Simulation summary

compound & system & theory & remark & result \\
\hline
alpha-gallium mononitride & Cd$_{Ga}$-V$_{Ga}$, N↑ − N↓ equivalent to 2 μB at q = +2 and 1 μB at q = +1 & DFT-r2SCAN & the same atoms are lower as another defect; one charge would lose its carrier to a band; from an extrapolated curve; such values missed their lab check & relaxation energy in charge state +2, from the equilibrium geometry of charge state +1 0.48 eV; mean number of phonons emitted (Huang–Rhys factor) on relaxing in charge state +2 from the charge +1 geometry 12 \\
layered hexagonal (held flat) Al0.75Sc0.25N with Zr on 6.25% of the cation sites and compensating vacancies on 2.08% of the cation sites & clamped to the wurtzite phase's (0001) plane at 0% biaxial strain, one quasi-random Al32Sc12Zr3N48 cell & DFT-r2SCAN & not checked against measurements & lattice parameter a 3.279 Å; c lattice parameter 4.525 Å \\